rhombohedral Pt1 S2 (R-3m, rhombohedral) / r²SCAN+rVV10 / effective mass of conduction electrons within the a–b plane: 0.44 m_0 / c-axis electron effective mass: 0.49 m_0
orthorhombic Al1 Cl1 O1 (Pca2_1, orthorhombic) / r²SCAN+rVV10 / c-axis electron effective mass: 0.44 m_0 / electron effective mass along the a axis: 0.48 m_0 / m_e* along b: 0.62 m_0